Crystal  Space group  Case  Functional  Remark  Result
HfTi2TaSi4  Pmmm, No. 47  under an applied pressure of 16 GPa  LAK  -  electronic density of states near the Fermi level (within about 0.2 eV) 0.462 states/eV per atom
Pd2GeSi  Pmn21  -  DFT (LDA)  doubtful: it includes the strain energy of another functional's geometry  formation enthalpy -0.56 eV/atom
Ni2MgGe  Fm-3m, No. 225  cell parameters taken from Ni2MgSn  DFT-PBEsol  doubtful  single-crystal elastic constant C44 -45.71 GPa
LaY2LuO6  Pm, No. 6  shear strain of +2.25% between the [001] and [010] directions  HSE06@PBE  -  calculated band gap E_g 5.84 eV